Calculated properties

At the DFT (r2SCAN) level, Sc16MnCu32Ga15 intermetallic (Im-3m, no. 229) shows a B0 of 118 GPa.

At the DFT (r2SCAN) level, the (103) facet of ScIrAl5 intermetallic (P4/mmm, no. 123) shows a surface formation energy of 1.70 J m-2.